{"formula": "diamond cubic Si", "sg": "Fd-3m", "case": "In on Si's site next to Se on Si's site, in its lowest form at each charge", "xc": "r²SCAN", "relaxation volume (charge 0) [Å³]": 15.4, "slope of the formation energy with tensile biaxial strain in the (001) plane (charge 0) [meV/%]": -118, "slope of the formation energy with tensile strain under uniaxial stress along [110] (charge 0, minimum over orientations) [meV/%]": -75, "slope of the formation energy with tensile strain under uniaxial stress along [110] (charge 0, maximum over orientations) [meV/%]": -35}
{"formula": "SiCl4 on Si-terminated tetragonal WSi2(112) in the presence of preadsorbed tungsten (18.5 × 10¹⁴ atoms/cm²)", "case": "surface cell area 1.24 nm²", "xc": "rev-vdW-DF2", "remark": "an adsorbed state may be short-lived; it may split as it lands; the layer is metastable", "shortest bond from adsorbate Cl to surface W [Å]": 2.46, "longest Cl-Si bond length within the adsorbate [Å]": 2.17}
{"formula": "ScAl", "sg": "Pm-3m", "xc": "PBEsol on rescaled r2SCAN geometries", "remark": "not checked against measurements", "bulk ballistic conductance per area at 300 K (along [100]) [×10¹⁵ S/m²]": 0.372}
{"formula": "ZrSiO4", "sg": "I4_1/amd", "case": "La replacing Zr adjacent to Y replacing Zr, lowest-energy configuration for each charge state", "xc": "DD-r2SCAN", "remark": "the supercell may bias an open shell's anisotropy; not checked against measurements", "slope of the formation energy with tensile biaxial strain in the (001) plane (charge 0) [meV/%]": -441, "slope of the formation energy with tensile strain under uniaxial stress along [100] (charge 0, minimum over orientations) [meV/%]": -210, "slope of the formation energy with tensile strain under uniaxial stress along [100] (charge 0, maximum over orientations) [meV/%]": -210}
{"formula": "Cl-on-Si substitution at the tetragonal-MoSi2(110)/TiN(001) coincidence interface", "case": "one impurity atom per 1.06 nm², near-coincidence match of 6:12 surface cells, in-plane rotation 1.7°, misfit accommodated by straining TiN 2.7% and -3.8%", "xc": "GGA-PBEsol", "remark": "the same calculation in r2SCAN missed its lab check; an idealized interface, with no sites tried inside the TiN", "Rice-Wang change in the work of separation per solute atom (negative if embrittling) (solute on the TiN fracture surface) [eV]": -1.89}
{"formula": "hydroxylated β-Ga2O3(010), with 5.8 terminal OH and 5.8 bridging OH per nm²", "case": "reaction O-H* + SiCl4 → O-SiCl3* + HCl (first ligand exchange), 1.37 nm² cell", "xc": "RPBE//r2SCAN+rVV10", "remark": "r2SCAN+rVV10 missed its lab check on barriers; a higher saddle may lie on the way", "transition-state energy (relative to the separated reactants) [eV]": 0.86, "reverse barrier (from an intermediate) [eV]": 0.68}
{"formula": "upward diffusion of subsurface fluorine at the Al/Rh-terminated (110) facet of RhAl", "case": "the most weakly bound atom of an adsorbed layer of 10.6 F atoms/nm² (8 per cell), with the others left on the surface, from its most stable site 2.15 to 4.3 Å deep to that on the surface", "xc": "r2SCAN+rVV10 on rescaled rev-vdW-DF2 geometries", "remark": "not checked against measurements; the layer reconstructs the surface, and other reconstructions may be lower; metastable, as a structure with a displaced host atom lies over 1 eV lower", "overall barrier (without zero-point energy) [eV]": 0.15}
{"formula": "surface reaction MoCl5_ads → MoCl4_ads + Cl_ads on tetragonal MoSi2(110) terminated by both Mo and Si atoms", "xc": "r2SCAN+rVV10//rev-vdW-DF2", "remark": "this method puts whole depositions too far uphill", "reaction energy (each species adsorbed separately) [eV]": -0.57}
{"formula": "reaction Ni(CH2CHCH2)(Cp)* → Ni(CH2CHCH2)* + (Cp)* on Ni/Si-terminated NiSi(111) precovered with 2.6 N(CH3)2 per nm²", "case": "surface cell area 1.16 nm²", "xc": "optB88-vdW//rev-vdW-DF2", "remark": "the same calculation in rev-vdW-DF2 missed its lab check on clean surfaces' barriers; the barrier may be too high, as the path starts above the reactants' lowest state; the layer rearranges into a higher form than its reference, and a lower one may exist; any barrier to entering the layer is left out", "energy of the transition state relative to the gas-phase reactant [eV]": -0.66}
{"formula": "alpha-Al2O3", "sg": "R-3c", "case": "C on Al's site next to La on Al's site, charge 0, C1 symmetry, local vibrational mode: the 3rd highest of 3, mainly a stretch of O-C", "xc": "HSE06 at r2SCAN's lattice", "remark": "its lab check passed, but had no case like this", "harmonic wavenumber [cm-1]": 1000}
{"formula": "amorphous HfO2/monolayer WS2 stack", "case": "O atom (bonded to 3 Hf at 2.00 to 2.30 Å; 3.5 Å from the defect's centre; 6.7 Å into the amorphous HfO2 from the interface) at an O vacancy (charge +2; 6.2 Å into the amorphous HfO2 from the interface) in a stack", "xc": "r2SCAN ΔSCF on HSE06+D3(BJ) geometries", "remark": "atoms' shifts narrowly missed their lab check; one small model of the interface; includes a wider rearrangement of the stack", "core-level O 1s binding-energy shift (relative to the same atom without the defect) [eV]": 0.89}
{"formula": "an O vacancy with added 2 H near the interface of Al2O3 on As-terminated In0.5Ga0.5As(001)", "case": "1.0 Å into the amorphous Al2O3 from interface 1, the upper As-terminated (001) face of In0.5Ga0.5As against Al2O3", "xc": "r²SCAN", "remark": "one site in one model; one charge is only metastable; the glass itself may hold the carrier; includes a wider rearrangement of the stack; the same calculation in HSE06 missed its lab check", "transition level above valence band of In0.5Ga0.5As (0/-1) [eV]": 0.99, "transition level above valence band of In0.5Ga0.5As (0/-2) [eV]": 0.53}